First-principles data

Task: estimate the hybrid DFT (HSE06) result for Ge_W in 2H-WSe2 (P6_3/mmc, hexagonal).
Answer: E_ZPL (hole capture, initial charge -2) 0.92 eV, relaxation energy for hole capture in charge state -2 0.07 eV, emission peak energy for radiative hole capture in charge state -2 0.85 eV and PL FWHM (300 K, hole capture, initial charge -2) 0.14 eV